First-principles data

Within ωB97M-V//ωB97X-D3(BJ), the gas-phase dissociative ionization e⁻ + n-C3F7OCF=CF2 → CF2CFOCF2CF2⁺ (rearranged) + CF3 + 2 e⁻ (parent molecule: perfluoro(propyl vinyl ether)) is found to have a thermochemical threshold energy at 0 K of 12.00 eV. Within RPBE, Al3Sc (L12, Cu3Au structure type), Σ5 (210)[001] symmetric tilt GB, S on Sc site (one solute atom per 1.12 nm²) (remark: not checked against measurements; the solute relaxes over 1 Å off that site) is found to have a segregation energy from a substitutional site in bulk Al3Sc (negative if bound) (most stable site) of -1.16 eV. Within rev-vdW-DF2//r²SCAN+rVV10, the reaction Ge2H6(g) + H* → GeH3* + GeH4(g) (exchange with a surface group; the molecule's Ge atom gives one of its own H atoms to the leaving group, and takes the surface's) at a surface Si atom on Si(110):H (1.25 nm² cell) (remark: not checked against measurements) is found to have an adsorption energy before reaction (negative if bound) of -0.24 eV, a reaction energy (from the separated reactants to the separated products) of -0.07 eV, a reaction energy (from the separated reactants to the adsorbed products, before desorption) of -0.24 eV and a desorption energy of the gaseous product of 0.17 eV. the gas-phase dissociative ionization e⁻ + Mo(NtBu)Me → Mo(NtBu) + CH3⁺ + 2 e⁻ was studied in PBE0-D3(BJ)//ωB97X-D3(BJ) (remark: not checked against measurements; a ground state's spin is unsure), where its thermochemical threshold energy at 0 K equals 13.08 eV. Within ωB97M-V//ωB97X-D3(BJ), the gas-phase dissociation ZnCl(hmds)⁺ → ZnCl + hmds⁺ (rearranged) (hmds: bis(trimethylsilyl)amido) (remark: not checked against measurements) is found to have a dissociation energy at 0 K of 1.19 eV. a free pair of neutral neon and scandium atoms (lowest electronic state found, classical scattering by the repulsive part of the potential, by centre-of-mass energy) was studied in scalar-relativistic CCSD(T) (remark: not checked against measurements), where its momentum-transfer cross section (at 100 eV) equals 2.60 Å², its momentum-transfer cross section (at 300 eV) equals 1.38 Å², its momentum-transfer cross section (at 1000 eV) equals 0.655 Å² and its momentum-transfer cross section (at 3000 eV) equals 0.271 Å². the reaction COH* → CO* + H* on Si-terminated TaSi2(10-12) was studied in harmonic transition-state theory on rev-vdW-DF2 (remark: this method missed its lab check on barriers), where its log10 of the forward rate constant in s⁻¹ (200 °C) equals 9.2, its log10 of the forward rate constant in s⁻¹ (300 °C) equals 9.8, its log10 of the forward rate constant in s⁻¹ (400 °C) equals 10.2 and its log10 of the backward rate constant in s⁻¹ (300 °C, per site at unit coverages) equals 1.6. Within r²SCAN + T-matrix and Boltzmann transport, an interstitial Cu atom in boron nitride [F-43m] (charge -1, no free-carrier scattering, 1e20 defects/cm³) (remark: this method missed its lab check on dopants that give free carriers; the defect's scattering is probably a little low) is found to have a lattice thermal conductivity at 300 K (free paths limited by boundaries to 20 nm) of 49.0 W/(m K), a lattice thermal conductivity at 300 K (free paths limited by boundaries to 100 nm) of 101 W/(m K) and a lattice thermal conductivity at 300 K (free paths limited by boundaries to 1000 nm) of 153 W/(m K).